Calculated properties

With TM, we obtain for Ba2SnPbO6 [R3] a CBM effective mass of 0.42 m_e.
With GGA-PBEsol, we obtain for monoclinic MgTiO3 (magnesium titanate) [C2/m] (remark: doubtful) a CBM effective mass of 1.56 m_e.
With HISS, we obtain for NbMnFeSn [F-43m] a CBM effective mass of 0.31 m_e.
Calculations on rhombohedral ordered In1.5Al0.5O3 [R-3] with r²SCAN+D3(BJ) yield a CBM effective mass of 0.25 m_e.